First-principles data

- Zr4CN (space group Imma), start: r²SCAN: G0W0 from r²SCAN G0W0 electron lifetime at 2 eV 4.8 fs, mean free path for inelastic scattering of 2 eV electrons at the G0W0 level 1.6 nm, G0W0 hole lifetime at 2 eV 3.3 fs, hole IMFP at 2 eV (G0W0) 0.9 nm, mean free path for inelastic scattering of 5 eV electrons at the G0W0 level 0.4 nm
- Ti₃NbC₄ (space group Pm3̄m): G0W0 from r²SCAN G0W0 electron lifetime at 2 eV 10.5 fs, mean free path for inelastic scattering of 2 eV electrons at the G0W0 level 4.7 nm, mean free path for inelastic scattering of 5 eV electrons at the G0W0 level 1.7 nm, G0W0 hole lifetime at 2 eV 15.0 fs, hole IMFP at 2 eV (G0W0) 10.3 nm
- Ti2B3 (space group Cmcm): G0W0 from r²SCAN G0W0 electron lifetime at 2 eV 10.5 fs, mean free path for inelastic scattering of 2 eV electrons at the G0W0 level 4.2 nm, mean free path for inelastic scattering of 5 eV electrons at the G0W0 level 0.5 nm, G0W0 hole lifetime at 2 eV 8.7 fs, hole IMFP at 2 eV (G0W0) 2.8 nm
- Sc₅NbRu₆ (space group P3̄m1), start: r²SCAN: G0W0 from r²SCAN G0W0 electron lifetime at 2 eV 13.5 fs, mean free path for inelastic scattering of 2 eV electrons at the G0W0 level 3.0 nm, G0W0 hole lifetime at 2 eV 5.1 fs, hole IMFP at 2 eV (G0W0) 1.1 nm, mean free path for inelastic scattering of 5 eV electrons at the G0W0 level 0.8 nm